{"formula": "Ba2SrBi6Ta6O27", "sg": "Immm", "xc": "DFT-r2SCAN", "size of the Sr NMR quadrupolar coupling C_Q [MHz]": 15.0, "highest Sr NQR frequency [MHz]": 2.43}
{"formula": "MgNb2Rh2", "sg": "P4/mbm", "xc": "DFT-r2SCAN", "size of the Nb NMR quadrupolar coupling C_Q [MHz]": 53.5, "highest Nb NQR frequency [MHz]": 8.67, "V_zz at the Rh nucleus [×10²¹ V/m²]": 0.93, "electric field gradient asymmetry η at the rhodium nucleus": 1}
{"formula": "Cs2RbNiBr6", "sg": "P-3m1", "xc": "r2SCAN+U+rVV10", "size of the Rb NMR quadrupolar coupling C_Q [MHz]": 21.0, "highest Rb NQR frequency [MHz]": 10.5, "V_zz at the Ni nucleus [×10²¹ V/m²]": 0.14, "electric field gradient asymmetry η at the nickel nucleus": 0.00, "size of the Ni NMR quadrupolar coupling C_Q [MHz]": 0.535, "highest Ni NQR frequency [MHz]": 0.267}
{"formula": "YIn(BO3)2", "sg": "R-3", "xc": "DFT-r2SCAN", "size of the O NMR quadrupolar coupling C_Q [MHz]": 4.07, "highest O NQR frequency [MHz]": 1.11}